- MgCdZn2Te4 (space group Cm): DFT-PBE harmonic mean of the directional hole effective masses 0.214 mₑ
- CsPbSnBr5 (space group Fmmm): DFT-PBE harmonic mean of the directional hole effective masses 1.841 mₑ
- clinopyroxene MgGeO3 (space group C2/c), +2.4% uniaxial strain along [001]: DFT (LDA) harmonic mean of the directional hole effective masses 1.971 mₑ, strain energy per atom 3.882 meV atom⁻¹, uniaxial stress σ (positive in tension) 4.895 GPa
- cubic perovskite NaTaO3: r2SCAN+D3(BJ)-ATM+SOC (remark: doubtful) harmonic mean of the directional hole effective masses 1.595 mₑ